First-principles data

* amorphous InGaZnO4 with a low mass density of 4.75 g cm⁻³, In atom (with a share of the trapped electrons; neighbours O at 2.14, 2.30 and 2.44 Å; nearest metal Zn at 3.24 Å; 3.88 Å from the defect) at interstitial H (charge -1; as a hydroxyl; nearest metals Ga at 2.3 Å, Zn at 2.5 Å, Ga at 2.7 Å, Ga at 2.8 Å and Zn at 3.0 Å): r2SCAN meta-GGA (remark: a learned potential made the glass; it may ionize in a larger cell; metals trap two of the electrons, and in HSE06 such forms are almost never as stable as charge +1; includes a lasting rearrangement of the glass) number of s electrons gained within the atom's sphere on introducing the defect 0.34
* amorphous Ga-Zn mixed oxide with a molar Ga-to-Zn ratio of 5:1, Ga atom (with a share of the trapped electrons; neighbours O at 1.86, 1.90 and 1.93 Å; nearest metal Ga at 2.80 Å; 1.54 Å from the defect) at an O vacancy (charge 0; the missing O was bonded to 2 Ga and 2 Zn; nearest metals Ga at 1.5 Å, Ga at 1.7 Å, Zn at 2.5 Å, Zn at 2.6 Å and Ga at 3.3 Å): r2SCAN meta-GGA (remark: a learned potential made the glass) number of s electrons gained within the atom's sphere on introducing the defect 0.06
* non-crystalline In–Ga–Zn oxide with [In]:[Ga]:[Zn] = 1:1:4, In atom (with a share of the trapped electrons; neighbours O at 2.08, 2.12, 2.17 and 2.17 Å; nearest metal Ga at 2.77 Å; 2.55 Å from the defect) at an O vacancy holding one H (charge -1; as H on metal; the missing O was bonded to 1 In and 2 Zn; nearest metals Zn at 1.9 Å, Zn at 1.9 Å, In at 2.5 Å, Zn at 3.0 Å and Ga at 3.1 Å): r2SCAN meta-GGA (remark: a learned potential made the glass; metals trap two of the electrons, and in HSE06 such forms are almost never as stable as charge +1; includes a lasting rearrangement of the glass) number of s electrons gained within the atom's sphere on introducing the defect 0.08
* amorphous In2O3, In atom (with a share of the trapped electrons; neighbours O at 2.10, 2.11, 2.21 and 2.32 Å; nearest metal In at 2.96 Å; 1.51 Å from the defect) at an O vacancy (charge 0; the missing O was bonded to 3 In; nearest metals In at 1.5 Å, In at 2.0 Å, In at 2.3 Å, In at 3.4 Å and In at 3.6 Å): r2SCAN meta-GGA (remark: a learned potential made the glass; it may ionize in a larger cell) number of s electrons gained within the atom's sphere on introducing the defect 0.12
* amorphous In-Ga-Zn oxide (In:Ga:Zn = 2:2:1), In atom (with a share of the trapped electrons; neighbours O at 2.21, 2.21 and 2.26 Å; nearest metal In at 3.15 Å; 3.88 Å from the defect) at interstitial H (charge -1; as a hydroxyl; nearest metals In at 2.6 Å, In at 2.6 Å, In at 2.8 Å, Zn at 3.1 Å and In at 3.2 Å): r2SCAN meta-GGA (remark: a learned potential made the glass; metals trap two of the electrons, and in HSE06 such forms are almost never as stable as charge +1; includes a lasting rearrangement of the glass) number of s electrons gained within the atom's sphere on introducing the defect 0.20
* amorphous Ga-Zn mixed oxide with a molar Ga-to-Zn ratio of 2:1, Ga atom (with a share of the trapped electrons; neighbours O at 1.94, 1.94 and 2.23 Å; H at 1.76 Å; nearest metal Ga at 2.50 Å; 1.74 Å from the defect) at an O vacancy holding one H (charge -1; as H on metal; the missing O was bonded to 2 Ga and 2 Zn; nearest metals Ga at 1.1 Å, Ga at 1.7 Å, Zn at 2.5 Å, Ga at 3.2 Å and Zn at 3.4 Å): r2SCAN meta-GGA (remark: a learned potential made the glass; metals trap two of the electrons, and in HSE06 such forms are almost never as stable as charge +1; includes a lasting rearrangement of the glass) number of s electrons gained within the atom's sphere on introducing the defect 0.10
* non-crystalline In–Ga–Zn oxide with [In]:[Ga]:[Zn] = 1:3:2, In atom (with a share of the trapped electrons; neighbours O at 2.10, 2.13, 2.21 and 2.39 Å; nearest metal In at 2.90 Å; 1.77 Å from the defect) at an O vacancy holding one H (charge -1; as H on metal; the missing O was bonded to 2 In and 1 Ga; nearest metals In at 1.4 Å, In at 1.8 Å, Ga at 2.3 Å, Zn at 3.4 Å and Zn at 3.4 Å): r2SCAN meta-GGA (remark: a learned potential made the glass; metals trap two of the electrons, and in HSE06 such forms are almost never as stable as charge +1) number of s electrons gained within the atom's sphere on introducing the defect 0.07
* non-crystalline In–Ga–Zn oxide with [In]:[Ga]:[Zn] = 5:1:3, Zn atom (with a share of the trapped electrons; neighbours O at 1.88, 1.92, 1.98 and 2.06 Å; nearest metal In at 2.99 Å; 2.23 Å from the defect) at an O vacancy (charge 0; the missing O was bonded to 3 In and 1 Zn; nearest metals In at 1.7 Å, In at 1.9 Å, Zn at 2.2 Å, In at 2.7 Å and In at 3.5 Å): r2SCAN meta-GGA (remark: a learned potential made the glass) number of s electrons gained within the atom's sphere on introducing the defect 0.06
* amorphous In-Ga mixed oxide with a molar In-to-Ga ratio of 1:5, Ga atom (with a share of the trapped electrons; neighbours O at 1.92, 1.96, 2.03 and 2.18 Å; nearest metal Ga at 2.48 Å; 4.47 Å from the defect) at interstitial H (charge -1; as a hydroxyl; nearest metals Ga at 2.4 Å, Ga at 2.4 Å, In at 2.5 Å, In at 2.6 Å and Ga at 3.0 Å): r2SCAN meta-GGA (remark: a learned potential made the glass; metals trap two of the electrons, and in HSE06 such forms are almost never as stable as charge +1) number of s electrons gained within the atom's sphere on introducing the defect 0.11
* amorphous In-Ga-Zn oxide (In:Ga:Zn = 1:1:2), In atom (with a share of the trapped electrons; neighbours O at 2.14, 2.14, 2.39 and 2.46 Å; nearest metal Zn at 2.60 Å; 1.85 Å from the defect) at an O vacancy holding one H (charge -1; as H on metal; the missing O was bonded to 2 In and 2 Zn; nearest metals Zn at 1.6 Å, In at 1.9 Å, Zn at 2.3 Å, In at 2.8 Å and Zn at 3.5 Å): r2SCAN meta-GGA (remark: a learned potential made the glass; metals trap two of the electrons, and in HSE06 such forms are almost never as stable as charge +1) number of s electrons gained within the atom's sphere on introducing the defect 0.21
* non-crystalline In–Ga–Zn oxide with [In]:[Ga]:[Zn] = 2:1:1, In atom (with a share of the trapped electrons; neighbours O at 2.18, 2.27, 2.27, 2.30 and 2.37 Å; nearest metal In at 3.07 Å; 2.76 Å from the defect) at interstitial H (charge -1; as a hydroxyl; nearest metals Ga at 2.5 Å, Ga at 2.6 Å, In at 2.8 Å, Ga at 3.1 Å and Ga at 3.1 Å): r2SCAN meta-GGA (remark: a learned potential made the glass; it may ionize in a larger cell; metals trap two of the electrons, and in HSE06 such forms are almost never as stable as charge +1; includes a lasting rearrangement of the glass) number of s electrons gained within the atom's sphere on introducing the defect 0.07
* amorphous In-Zn mixed oxide with a molar In-to-Zn ratio of 1:1, In atom (with a share of the trapped electrons; neighbours O at 2.11, 2.14, 2.26 and 2.46 Å; nearest metal In at 2.83 Å; 1.69 Å from the defect) at an O vacancy holding one H (charge -1; as H on metal; the missing O was bonded to 3 In and 1 Zn; nearest metals In at 1.7 Å, In at 2.3 Å, In at 2.5 Å, In at 2.5 Å and Zn at 3.5 Å): r2SCAN meta-GGA (remark: a learned potential made the glass; it may ionize in a larger cell; metals trap two of the electrons, and in HSE06 such forms are almost never as stable as charge +1) number of s electrons gained within the atom's sphere on introducing the defect 0.16
* non-crystalline In–Ga–Zn oxide with [In]:[Ga]:[Zn] = 3:1:1, In atom (with a share of the trapped electrons; neighbours O at 2.15, 2.21, 2.27 and 2.28 Å; nearest metal In at 2.80 Å; 1.74 Å from the defect) at an O vacancy (charge 0; the missing O was bonded to 3 In; nearest metals In at 1.7 Å, In at 2.0 Å, In at 2.6 Å, Zn at 3.3 Å and In at 3.6 Å): r2SCAN meta-GGA (remark: a learned potential made the glass) number of s electrons gained within the atom's sphere on introducing the defect 0.10
* non-crystalline In–Ga–Zn oxide with [In]:[Ga]:[Zn] = 4:2:3, In atom (with a share of the trapped electrons; neighbours O at 2.18, 2.23, 2.23, 2.24 and 2.41 Å; nearest metal Zn at 2.85 Å; 4.45 Å from the defect) at interstitial H (charge -1; as a hydroxyl; nearest metals Zn at 2.6 Å, In at 2.6 Å, In at 2.7 Å, Ga at 2.8 Å and Ga at 3.1 Å): r2SCAN meta-GGA (remark: a learned potential made the glass; it may ionize in a larger cell; metals trap two of the electrons, and in HSE06 such forms are almost never as stable as charge +1) number of s electrons gained within the atom's sphere on introducing the defect 0.07
* amorphous In-Ga oxide (In:Ga = 1:1), Ga atom (with a share of the trapped electrons; neighbours O at 1.90, 1.90, 2.00 and 2.16 Å; nearest metal In at 2.65 Å; 3.3 Å from the defect) at interstitial H (charge -1; as a hydroxyl; nearest metals Ga at 2.5 Å, Ga at 2.5 Å, Ga at 2.5 Å, In at 2.5 Å and Ga at 3.1 Å): r2SCAN meta-GGA (remark: a learned potential made the glass; metals trap two of the electrons, and in HSE06 such forms are almost never as stable as charge +1; includes a lasting rearrangement of the glass) number of s electrons gained within the atom's sphere on introducing the defect 0.05
* amorphous In-Ga-Zn oxide (In:Ga:Zn = 2:1:2), In atom (with a share of the trapped electrons; neighbours O at 2.13, 2.17, 2.24 and 2.41 Å; nearest metal Zn at 2.53 Å; 2.88 Å from the defect) at interstitial H (charge -1; as a hydroxyl; nearest metals Zn at 2.6 Å, In at 2.7 Å, In at 2.7 Å, Zn at 2.9 Å and In at 2.9 Å): r2SCAN meta-GGA (remark: a learned potential made the glass; it may ionize in a larger cell; metals trap two of the electrons, and in HSE06 such forms are almost never as stable as charge +1) number of s electrons gained within the atom's sphere on introducing the defect 0.16
* non-crystalline In–Ga–Zn oxide with [In]:[Ga]:[Zn] = 5:1:6, In atom (with a share of the trapped electrons; neighbours O at 2.11, 2.14, 2.22 and 2.28 Å; nearest metal In at 3.09 Å; 3.44 Å from the defect) at interstitial H (charge -1; as a hydroxyl; nearest metals In at 2.5 Å, In at 2.6 Å, Zn at 2.6 Å, Zn at 2.7 Å and In at 2.9 Å): r2SCAN meta-GGA (remark: a learned potential made the glass; it may ionize in a larger cell; metals trap two of the electrons, and in HSE06 such forms are almost never as stable as charge +1; includes a lasting rearrangement of the glass) number of s electrons gained within the atom's sphere on introducing the defect 0.06
* amorphous In-Ga-Zn oxide (In:Ga:Zn = 1:4:1), Ga atom (with a share of the trapped electrons; neighbours O at 1.87, 1.89 and 2.08 Å; nearest metal Ga at 2.52 Å; 1.71 Å from the defect) at an O vacancy (charge 0; the missing O was bonded to 3 Ga; nearest metals Ga at 1.6 Å, Ga at 1.7 Å, Ga at 2.4 Å, Ga at 2.8 Å and Ga at 3.2 Å): r2SCAN meta-GGA (remark: a learned potential made the glass) number of s electrons gained within the atom's sphere on introducing the defect 0.12
* amorphous In-Ga mixed oxide with a molar In-to-Ga ratio of 1:2, In atom (with a share of the trapped electrons; neighbours O at 2.21, 2.32 and 2.37 Å; H at 2.26 Å; nearest metal Ga at 3.14 Å; 2.02 Å from the defect) at an O vacancy holding one H (charge -1; as H on metal; the missing O was bonded to 1 In and 3 Ga; nearest metals In at 2.0 Å, Ga at 2.1 Å, Ga at 2.2 Å, Ga at 2.4 Å and Ga at 3.2 Å): r2SCAN meta-GGA (remark: a learned potential made the glass; metals trap two of the electrons, and in HSE06 such forms are almost never as stable as charge +1) number of s electrons gained within the atom's sphere on introducing the defect 0.32
* non-crystalline In–Ga–Zn oxide with [In]:[Ga]:[Zn] = 2:3:1, Ga atom (with a share of the trapped electrons; neighbours O at 1.86, 1.92 and 1.94 Å; nearest metal In at 2.70 Å; 3.41 Å from the defect) at interstitial H (charge -1; as a hydroxyl; nearest metals Zn at 2.5 Å, Ga at 2.6 Å, In at 2.8 Å, In at 2.9 Å and In at 3.0 Å): r2SCAN meta-GGA (remark: a learned potential made the glass; metals trap two of the electrons, and in HSE06 such forms are almost never as stable as charge +1; includes a lasting rearrangement of the glass) number of s electrons gained within the atom's sphere on introducing the defect 0.12
* amorphous In-Zn mixed oxide with a molar In-to-Zn ratio of 2:1, In atom (with a share of the trapped electrons; neighbours O at 2.12, 2.24, 2.31 and 2.32 Å; nearest metal In at 3.04 Å; 1.41 Å from the defect) at an O vacancy (charge 0; the missing O was bonded to 3 In; nearest metals In at 1.4 Å, In at 2.1 Å, In at 2.4 Å, In at 3.3 Å and In at 3.3 Å): r2SCAN meta-GGA (remark: a learned potential made the glass) number of s electrons gained within the atom's sphere on introducing the defect 0.18
* amorphous Ga-Zn mixed oxide with a molar Ga-to-Zn ratio of 1:5, Zn atom (with a share of the trapped electrons; neighbours O at 1.92, 1.96 and 2.31 Å; nearest metal Ga at 2.60 Å; 1.61 Å from the defect) at an O vacancy (charge 0; the missing O was bonded to 1 Ga and 2 Zn; nearest metals Ga at 1.6 Å, Zn at 1.6 Å, Zn at 1.7 Å, Zn at 3.2 Å and Ga at 3.3 Å): r2SCAN meta-GGA (remark: a learned potential made the glass) number of s electrons gained within the atom's sphere on introducing the defect 0.05
* non-crystalline In–Ga–Zn oxide with [In]:[Ga]:[Zn] = 10:1:1, In atom (with a share of the trapped electrons; neighbours O at 2.10, 2.13, 2.16 and 2.35 Å; nearest metal In at 2.83 Å; 3.87 Å from the defect) at interstitial H (charge -1; as a hydroxyl; nearest metals Ga at 2.4 Å, In at 2.8 Å, In at 3.0 Å, In at 3.1 Å and In at 3.1 Å): r2SCAN meta-GGA (remark: a learned potential made the glass; metals trap two of the electrons, and in HSE06 such forms are almost never as stable as charge +1; includes a lasting rearrangement of the glass) number of s electrons gained within the atom's sphere on introducing the defect 0.08
* amorphous Ga-Zn mixed oxide with a molar Ga-to-Zn ratio of 1:1, Zn atom (with a share of the trapped electrons; neighbours O at 1.94, 2.08 and 2.14 Å; nearest metal Zn at 2.49 Å; 3.65 Å from the defect) at interstitial H (charge -1; as a hydroxyl; nearest metals Zn at 2.5 Å, Ga at 2.6 Å, Zn at 2.6 Å, Zn at 2.6 Å and Zn at 2.6 Å): r2SCAN meta-GGA (remark: a learned potential made the glass; it may ionize in a larger cell; metals trap two of the electrons, and in HSE06 such forms are almost never as stable as charge +1; includes a lasting rearrangement of the glass) number of s electrons gained within the atom's sphere on introducing the defect 0.06